First-principles data

PbMn2Cl6 (space group P-31m) by r2SCAN+rVV10 (remark: doubtful) → effective mass of electrons 1.23 m0
Hf3In4 (space group P4/mbm), Sc_Hf (10-fold site), 1/12 substitution by TM → density of states within about 0.4 eV of the Fermi energy 0.664 states/eV per atom
RbAu2PSe4 (space group I222) by PET-OMAD-S (machine-learned potential) → lowest zone-centre optic mode frequency (negative when imaginary) 12.87 cm-1
Ba2GaSnP (space group P-1), Vac_Ba[0] (3-fold site), 30-atom supercell by DFT (PBEsol) (remark: doubtful) → total magnetization of the cell 0.456 Bohr magnetons, highest spin moment of any atom 0.046 Bohr magnetons
YScAg4 (space group Cmmm), (100)-oriented surface, d_slab = 10.2 Å by rev-vdW-DF2 (remark: doubtful: it includes the strain energy of another functional's geometry) → surface formation energy 1.19 J m⁻²
BiGaO3 (space group R-3), (11-20)-oriented surface, d_slab = 7.8 Å by r2SCAN meta-GGA → ionization potential (IP) 6.34 eV
K2Cu3Se4O12 (space group P-1), Cl_O (site 5 of 6), 1/24 substitution by r2SCAN+D3(BJ) → total magnetization of the cell 5 Bohr magnetons, highest spin moment of any atom 0.703 Bohr magnetons
Y2CuGa (space group P4/mmm) by r2SCAN meta-GGA → density of states within about 0.2 eV of the Fermi energy 0.612 states/eV per atom, mean Fermi velocity ⟨v_F⟩ 4.001 10⁵ m/s